r²SCAN predicts that the (11-20) surface of MgCdTe2 (R3m) (4.6 Å film) has a surface energy γ of 0.28 J/m². DFT-LDA predicts that ZrSc5N6(010) (C2/m) (t_film = 4.8 Å) (remark: doubtful: it includes the strain energy of another functional's geometry) has a surface energy γ of 3.33 J/m².